First-principles data

MACE-MPA-0 (machine-learned potential) predicts that MnFeNi2 (space group I-4m2) has a volume of 11.6 Å³/atom.

SevenNet-l3i5 (machine-learned potential) predicts that Se substituting for S in chalcopyrite CuInS2 (space group I-42d) (1 in 16) has a substitution energy of 0.12 eV.

r2SCAN predicts that a (001) film of CaBi2 (about 9 Å thick, with La for the outermost Ca) (remark: doubtful) has a density of states within about 0.2 eV of the Fermi level of 0.489 states/eV per atom.

PBE gives HgZnSSe (space group #156) a volume of 25.2 Å³/atom.

PBE gives the (001) surface of rock-salt NbC (space group Fm-3m) (9.0 Å film) a density of states within about 0.2 eV of the Fermi level of 0.410 states/eV per atom.

r2SCAN gives neutral V_O (site 3 of 3) in Cu3YBa2O8 (space group #123) (28-atom cell) a mean outward shift of the defect site's first shell of neighbours of 0.059 Å and a largest shift of a host atom of 0.157 Å.

PBEsol predicts that Sr2ZrRuO6 (space group I4/m) has a volume of 12.8 Å³/atom.

PBEsol gives NbTaAsP (space group #44) (remark: doubtful: it includes the strain energy of another functional's geometry) an energy of formation of -0.85 eV/atom.